Simulation summary

HSE06 on r2SCAN geometries run on Si0.5Ge0.5(100)-(2×1), with one H on each dimer atom, then modified (added HCl: 3.3 per nm²), recoil ejection of SiCl3 from the surface, kick along the outward normal to the group SiCl3 as a whole, which has 1 Si-Ge bond to the surface and whose Si lies 1.19 Å below the highest atom, 1.22 nm² cell at 0 K (remark: not checked against measurements) finished: frozen-atom removal energy (to take neutral SiCl3 far away with every atom frozen) = 2.67 eV
RPBE on r2SCAN geometries run on pristine Si(100) in the p(2×2) buckled-dimer reconstruction after an uptake of 5.1 Cl atoms nm⁻², recoil ejection of SiCl from the surface, whole SiCl group kicked along the outward surface normal, 3 Si–Si bonds to the surface, group's Si atom 1.94 Å below the topmost atom, 1.18 nm² cell, 0 K (remark: the same calculation in r2SCAN missed its lab check on differences between elements' cohesive energies) finished: frozen-atom removal energy (to take neutral SiCl far away with every atom frozen) = 5.28 eV